Computed values

Q: What does RPBE give for C diffusion along the Σ9 (111)/(-1-15)[1-10] asymmetric tilt grain boundary in fcc Cu (remark: the same calculation in r2SCAN missed its lab check; metastable, as the host can rebuild around the defect)?
A: The ΔE_seg (reference: most stable solute site in bulk Cu, negative = segregation favored) is -0.48 eV.